Calculations on orthorhombic Bi2GaIn4 [Cmmm] with r²SCAN+rVV10 yield a first-neighbor distance r(In–In) of 3.12 Å, a shortest In–Ga distance of 3.22 Å and a shortest Ga–Bi distance of 3.27 Å.
Calculations on tetragonal Cu3Ge4NiY2 [P-4m2] with r2SCAN meta-GGA yield a spectral width of the hyperbolic regime of 0.00 eV and an average interband dielectric loss factor ε″ over the 800–2500 nm band of 30.
With r2SCAN meta-GGA, we obtain for CaPt4Al6 [P-6m2] a compression modulus of 143 GPa.
With r²SCAN+rVV10 shifted to the HSE06 gap, we obtain for monoclinic I3PZn3 [Pm] a direct absorption edge (α = 1 μm⁻¹) of 3.12 eV, a theoretical E_onset − E_g of 0.05 eV, a direct absorption edge (α = 10 μm⁻¹) of 3.93 eV, a direct-transition absorption coefficient α(589 nm) of 0.00 per μm and a η_max of an ideal 0.5 μm thick solar cell (direct transitions only) of 3.3 %.
With r2SCAN meta-GGA, we obtain for rhombohedral Au4InZn2 [R-3m] a product of resistivity and electron mean free path along the least favourable axis of 13.6 ×10⁻¹⁶ Ω m².
With r²SCAN+rVV10, we obtain for C10H10F4N3NbO [Cc] an elastic constant C44 of 10.7 GPa, an elastic constant C55 of 12.7 GPa, an elastic constant C66 of 5.3 GPa, an elastic constant C15 of -0.4 GPa, an elastic constant C25 of -1.5 GPa and an elastic constant C35 of 5.5 GPa.
With r2SCAN meta-GGA, we obtain for cubic GaLiRh2 [Fm-3m] a wavelength at the reflectance minimum of 560 nm and a dip reflectance of 42 %.
Calculations on orthorhombic Cl2Li5PS4 [Amm2] with r2SCAN meta-GGA yield a formation energy per atom of -1.4 eV/atom.